Calculated properties

| Compound | Symmetry | Case | Theory | Remark | Core-level N 1s binding-energy shift (relative to N on O's site at charge -1) [eV] | Initial-state part of the N 1s shift (relative to N on O's site at charge -1) [eV] | Final-state (screening) part of the N 1s shift (relative to N on O's site at charge -1) [eV] |
|---|---|---|---|---|---|---|---|
| monoclinic HfO2 | P21/c | Zr on Hf's site next to interstitial N, charge +1, atom: N with 2 O at 1.46 to 1.51 Å, 1 Zr at 2.16 Å and 1 Hf at 2.45 Å, part of the defect | r2SCAN ΔSCF | such values missed their lab check | 5.59 | 5.06 | 0.53 |